First-principles data

According to rev-vdW-DF2, Al2TeSe in R3m has a volume per atom of 28.4 Å3/atom.